DFT results

amorphous SiO2 with 4.1 OH per nm², band of the bend of OH bonded to Hf and Si (the lower in wavenumber of 2 such; one mode per cell) at the reacting site before the step (O)2HfCl2* + H2O → (O)2HfCl(OH)* + HCl (earlier: HfCl4 binds at O-H and loses Cl as HCl, then the grafted group loses Cl as HCl to another O-H), 1.5 nm² cell by PBEsol (remark: such values missed their lab check in r2SCAN+rVV10; one small patch, and a learned potential made the glass; less sure, as it couples to atoms that were held) -> harmonic wavenumber 527 cm-1
clean Si(001)-(2×1) surface, band of the Ge-Si stretch of SiH bonded to two Cl and Ge (one mode per cell) at the reacting site after the step SiH2Cl2(g) → SiHCl2* + H* (at neighbouring atoms of two dimers in one row (bare Ge and bare Ge)), in-plane cell area of 2.4 nm² by PBEsol (remark: the product may have lower forms) -> harmonic wavenumber 341 cm-1
amorphous Si3N4 with 4.3 NH2 and 4.3 NH per nm², band of the rock of CH3 bonded to N (the 2nd highest in wavenumber of 4 such; one mode per cell) at the reacting site after the step N-H* + Hf(NMe2)4 → N-Hf(NMe2)3* + HNMe2, 1.2 nm² cell by rev-vdW-DF2 (remark: such values missed their lab check in r2SCAN+rVV10; one small patch, and a learned potential made the glass; the product may have lower forms) -> harmonic wavenumber 1179 cm-1